Computed values

When OH on the bare rhodium (111) surface (coverage 1.01 per nm², intact) is calculated with RPBE, the shortest bond from adsorbate O to surface Rh is 2.17 Å.